formula; symmetry; method; result
Nd2Al3Si; Pmm2; r2SCAN meta-GGA; "density 4.81 g/cm³; energy above competing phases 19 meV/atom; states at Fermi level 0.34 per eV per atom"
EuNiIn4; Cmcm; r2SCAN meta-GGA; "largest atomic moment 6.85 μB; magnetisation 0.00 T; size of the spin polarisation at Fermi level 0.00 %; lead of parallel spins over the best other order -15 meV per magnetic atom"